Pt₃Ag₄ (R3̄m, No. 166) was studied in DFT-r2SCAN, where its energy of formation equals -0.07 eV/atom.
AlN (F-43m) was studied in DFT-r2SCAN, where its energy of formation equals -1.62 eV/atom. In experiments on AlN (P63mc), the formation enthalpy is -318 kJ/mol, or -1.648 eV/atom (298.15 K).
Sr₂Au₃Ga (Cm, No. 8) (spin polarization neglected) was studied in DFT-r2SCAN, where its energy of formation equals -0.75 eV/atom.
Within DFT-r2SCAN, Gd₂PdAs₂ (P6₃/mmc, No. 194) is found to have an energy of formation of -1.46 eV/atom.
Within DFT-r2SCAN, Ba₃InN (P4/mbm, No. 127) is found to have an energy of formation of -0.52 eV/atom.
Within r²SCAN+rVV10, Mg2HgTe3 (Cc) is found to have an energy of formation of -0.73 eV/atom.
Within r²SCAN+U, Li2TiSiO5 (P4/nmm) is found to have an energy of formation of -2.98 eV/atom.
Ti₂SnO₆ (P3̄1m, No. 162) was studied in DFT-HSE06, where its energy of formation equals -2.64 eV/atom.
Cr₂Si₂O₇ (C2/m, No. 12) was studied in r²SCAN+U+rVV10, where its energy of formation equals -2.69 eV/atom.
LiZn₂InTe₄ (I4̄2m, No. 121) was studied in HSE06+D3, where its energy of formation equals -0.61 eV/atom.
Within r²SCAN+rVV10, AgAl₅Te₈ (P4̄2m, No. 111) is found to have an energy of formation of -0.48 eV/atom.
Pb2Ti3O8 (P21/m) was studied in r²SCANh, where its energy of formation equals -2.67 eV/atom.
Cs₂MgSnTe₄ (I4̄2m, No. 121) was studied in r²SCAN+rVV10, where its energy of formation equals -0.95 eV/atom.
Ag2SnSeS2 (Cmc21) was studied in r²SCAN+rVV10, where its energy of formation equals -0.28 eV/atom.
Th3Au (Cmcm) was studied in r²SCAN+rVV10, where its energy of formation equals -0.32 eV/atom.
Zn₂Sc₂O₅ (R3m, No. 160) was studied in DFT-r2SCAN, where its energy of formation equals -2.77 eV/atom.
Within r²SCAN+rVV10, CdSnSe (Cmme, No. 67) is found to have an energy of formation of -0.22 eV/atom.
Within r²SCAN+rVV10, Ca₃YTi₄O₁₂ (Pm, No. 6) is found to have an energy of formation of -3.56 eV/atom.
Within r²SCAN+rVV10, Y₂AlTe (Cmcm, No. 63) is found to have an energy of formation of -1.07 eV/atom.
Within DFT-r2SCAN, GdSbTe₃ (R3m, No. 160) is found to have an energy of formation of -0.86 eV/atom.
Within r²SCAN+rVV10, Hf₄C₃ (C2/m, No. 12) is found to have an energy of formation of -1.00 eV/atom.
Within DFT-r2SCAN, L11 NiCu (R-3m) is found to have an energy of formation of 0.04 eV/atom.
Cr2TcS4 (C2/m) was studied in DFT-r2SCAN, where its energy of formation equals -0.86 eV/atom.
Within DFT-r2SCAN, Ca₂YO₃ (Immm, No. 71) is found to have an energy of formation of -3.13 eV/atom.